Calculated properties

At the PET-OMAD-S (machine-learned potential) level, NaLiCa₆N₂ (P6̄m2, no. 187) shows a V/N of 28.1 Å³/atom.
According to r²SCAN, MgZn₂O₃(010) surface (Imm2, no. 44) (14.7 Å film) has an ionization potential (IP) of 6.26 eV.
At the PBE+D3 level, the (11-20) surface of Ga2Al3As4Sb (R3m) (6.1 Å film) shows an ionization potential (IP) of 4.97 eV.
At the GGA-PBEsol level, a neutral O vacancy (V_O) (site 2 of 3) in ZrTi₃O₈ (Cmmm, no. 65) (24-atom cell) shows a computed max. energy gap near E_F of 2.468 eV and a computed occupied-unoccupied gap of 0.000 eV.
According to GGA-PBEsol, SnSi₃ (Cmcm, no. 63) has a computed occupied-unoccupied gap of 0.156 eV.
At the MACE-MPA-0 (machine-learned potential) level, GaAl₂P₂As (Cm, no. 8) shows an elastic-constant Debye temperature T_D of 420.8 K.
At the HSE level, the (100) surface of Ga3AsSb2 (I-4m2) (8.5 Å film) shows an ionization potential (IP) of 4.95 eV.
At the GGA-PBE level, Mg₂SSe(112̄0) surface (R3m, no. 160) (6.2 Å film) shows a ⟨d_NN⟩ of 2.451 Å, a distance between the top and bottom atomic planes of the slab of 4.542 Å and a shortest interatomic distance d_min of 2.375 Å.
According to LDA, a neutral Mn vacancy in MnS (R-3m) (28-atom cell) (remark: doubtful: the moment doesn't fit the electron count, so bands are partly filled on this k-mesh) has a M_tot per cell of 3.842 μB and a maximum spin magnetic moment on a single atom of 4.434 μB.
At the PBE+D3(BJ) level, TaMo3S8 (P-6m2) shows a cell length a of 3.190 Å and a c of 24.07 Å.
At the GGA-PBEsol level, a neutral Ti vacancy in a sheet of TiSTe (under +3% of biaxial strain in its plane, 36-atom cell) (remark: doubtful) shows an electronic density of states near the Fermi level (within about 0.4 eV) of 0.305 states/eV per atom.
At the BLYP level, a neutral Cu vacancy in NbRuCuAl (Pmmm) (32-atom cell, from the pure elements) (remark: doubtful: it includes the strain energy of another functional's geometry) shows an E_form of 0.18 eV.
According to revPBE+D3, Zn2SeS (Pmn21) (remark: doubtful: it includes the strain energy of another functional's geometry) has a formation energy from the elements of -0.73 eV per atom.
According to HSE, Al₄P₂AsSb(112̄0) surface (R3m, no. 160) (8.1 Å film) has a computed energy band gap of 1.59 eV.
According to r²SCAN, MgCd₂Te₂S (Imm2, no. 44) has a V/N of 30.8 Å³/atom.
At the GGA-PBEsol level, In₃AsSb₂ (Imm2, no. 44) shows a cell length a of 4.515 Å, a b-axis lattice constant of 13.54 Å and a c of 6.364 Å.
According to PET-OMat-S (machine-learned potential), AgPtGa₈ (C222, no. 21) (remark: doubtful: the cell and its end members may not have kept one structure) has an enthalpy of mixing ΔH_mix from the Ccce end members PtGa₄ and AgGa₄ of 3.072 meV per atom.
According to GGA-PBEsol, GeSiO₄ (Cmmm, no. 65) has a bulk modulus B_0 of 263 GPa.
At the GGA-PBEsol level, a neutral Si-on-Ta antisite (Si_Ta) in TaSiC₂ (P6₃mc, no. 186) (32-atom cell, from the pure elements) shows an E_form of -0.07 eV.
At the BLYP level, O at the F position (O_F) in Cs₂TiF₆ (P3̄m1, no. 164) (5.56% O) shows a M_tot per cell of 1 μB and a maximum spin magnetic moment on a single atom of 0.929 μB.
At the SevenNet-0 (machine-learned potential) level, a neutral Ni vacancy (V_Ni) (8-fold site) in CaCu5-type YNi₅ (36-atom cell, Ni-rich) shows an E_form of 1.44 eV.
At the GGA-PBE level, GaPO₄(100) surface (I4̄, no. 82) (7.5 Å film) shows a CBM depth below vacuum of 5.43 eV.
At the MEAM (force field) level, Ni₂Cu(112̄0) surface (P3̄m1, no. 164) (3.8 Å film) shows a γ_surf of 1.73 J/m2.
At the r²SCAN level, an atomically thin sheet of BaSr₃F₄I₄ (remark: doubtful) shows an ionization potential (IP) of 7.15 eV.
According to GGA-PBEsol, ScIn₂Cu₃O₆(010) surface (C2/m, no. 12) (4.9 Å film) has a CBM depth below vacuum of 3.87 eV.
At the MACE-MPA-0 (machine-learned potential) level, a neutral Ga vacancy (V_Ga) in GaAl₆ (C2/m, no. 12) (35-atom cell, Al-rich) shows an E_form of 0.52 eV.
At the optB88-vdW level, orthorhombic PdS2 (Pbca) shows an electronic density of states near the Fermi level (within about 0.4 eV) of 0.185 states/eV per atom.
According to SCAN, BiP(112̄0) surface (R3m, no. 160) (12.2 Å film) has an ionization potential (IP) of 4.62 eV.
At the RPBE level, the (11-20) surface of RuRh (P-6m2) (8.1 Å film) (remark: doubtful: it includes the strain energy of another functional's geometry) shows a γ_surf of 2.66 J/m2.
At the rSCAN level, rock salt LiCl(110) surface (9.0 Å film) shows a CBM depth below vacuum of 1.27 eV.
According to r2SCAN+rVV10, a neutral Ta vacancy (V_Ta) in TaNb₄N₅ (P6̄m2, no. 187) (40-atom cell, from the pure elements) has an E_form of 4.12 eV.
At the GGA-PBE level, N at the O position (N_O) in Ba₂ZrSnO₆ (Fm3̄m, no. 225) (1 in 24) shows a M_tot per cell of 1 μB and a maximum spin magnetic moment on a single atom of 0.557 μB.